Calculated properties

crystal	case	theory	remark	BE(F 1s) relative to E_vac of the surface prior to adsorption (single-line experimental calibration) [eV]
aminated m-HfO2(001) (3.8 μ-NH2 nm⁻², 3.8 μ-OH nm⁻²)	F atom (in F5Mo; bonded to Mo; F-Mo 1.87 Å) of reacted MoF6 (split into F5Mo (on O) and F (on Hf)), adsorbed at an areal density of 0.95/nm²	r²SCAN ΔSCF on r²SCAN+rVV10 geometries	its lab check passed, but had no case like this; the surface is metastable, as it has a lower form; other products may be lower; less sure, as electrons probably drifted into a level that the hole pulls down	688.62